Sr2Ni3 (P-3m1, trigonal) was studied in DFT (PBEsol), where its density of electronic states g(E) within roughly 0.2 eV on either side of the Fermi level equals 0.865 states/eV per atom. The (11-20) surface of FeCo3 (R-3m) (7.4 Å film) was studied in hybrid DFT (HSE06), where its density of electronic states g(E) within roughly 0.2 eV on either side of the Fermi level equals 0.223 states/eV per atom, its spin polarisation near the Fermi level equals 16.37 % and its highest spin moment of any atom equals 3.382 μ_B. Within HSE12, a (110) film of Ca2PdAu (about 10 Å thick, with Ba for the outermost Ca) is found to have a density of electronic states g(E) within roughly 0.2 eV on either side of the Fermi level of 0.424 states/eV per atom. Mg2Ir2Al (Immm) was studied in hybrid DFT (HSE06), where its density of electronic states g(E) within roughly 0.2 eV on either side of the Fermi level equals 0.238 states/eV per atom. Within hybrid DFT (HSE06), the (001) surface plane of Zr4Al (I4/m, tetragonal) (film thickness 8.5 Å) is found to have a density of electronic states g(E) within roughly 0.2 eV on either side of the Fermi level of 0.863 states/eV per atom. The (11-20) surface plane of La2RhAs2 (P63/mmc, hexagonal) (film thickness 8.5 Å) was studied in EV93, where its density of electronic states g(E) within roughly 0.2 eV on either side of the Fermi level equals 0.698 states/eV per atom. The (100) surface of La5PAs4 (Immm) (6.5 Å film) was studied in DFT (LDA), where its density of electronic states g(E) within roughly 0.2 eV on either side of the Fermi level equals 0.521 states/eV per atom. The (110) surface plane of MnPd3Ga2 (P4/mmm, tetragonal) (film thickness 4.4 Å) was studied in hybrid DFT (HSE06), where its density of electronic states g(E) within roughly 0.2 eV on either side of the Fermi level equals 0.419 states/eV per atom and its highest spin moment of any atom equals 4.511 μ_B. Mg6Ga2N (Fm-3m, cubic) was studied in DFT (LDA), where its density of electronic states g(E) within roughly 0.2 eV on either side of the Fermi level equals 0.440 states/eV per atom. The (110) surface plane of Nb4VC5 (C2/m, monoclinic) (film thickness 11.8 Å) was studied in DFT (PBEsol), where its density of electronic states g(E) within roughly 0.2 eV on either side of the Fermi level equals 0.361 states/eV per atom. Within hybrid DFT (HSE06), the (110) surface plane of Hf2NiC (Cmcm, orthorhombic) (film thickness 6.5 Å) is found to have a density of electronic states g(E) within roughly 0.2 eV on either side of the Fermi level of 0.359 states/eV per atom. Within r2SCAN+D3(BJ)-ATM, the (10-10) surface plane of ScZrIn (P63/mmc, hexagonal) (film thickness 4.3 Å) (remark: doubtful: the cells may differ in a second way, such as a distortion that only some of them made, so their differences needn't come from the stated change) is found to have a density of electronic states g(E) within roughly 0.2 eV on either side of the Fermi level of 1.472 states/eV per atom. The (001) surface plane of FeCr2S4 (C2/m, monoclinic) (film thickness 15.3 Å) was studied in BEEF-vdW, where its density of electronic states g(E) within roughly 0.2 eV on either side of the Fermi level equals 0.553 states/eV per atom, its spin polarisation near the Fermi level equals 44.95 % and its highest spin moment of any atom equals 3.241 μ_B. Within DFT (PBEsol), the (100) surface plane of ZrNbSb (Pnma, orthorhombic) (film thickness 7.3 Å) is found to have a density of electronic states g(E) within roughly 0.2 eV on either side of the Fermi level of 0.893 states/eV per atom. Within SCAN+rVV10, the (0001) surface of Ti2TaMo2 (R-3m) (4.6 Å film) is found to have a density of electronic states g(E) within roughly 0.2 eV on either side of the Fermi level of 0.951 states/eV per atom. The (110) surface plane of La2Ni3 (Cmce, orthorhombic) (film thickness 8.8 Å) was studied in vdW-DF, where its density of electronic states g(E) within roughly 0.2 eV on either side of the Fermi level equals 1.004 states/eV per atom.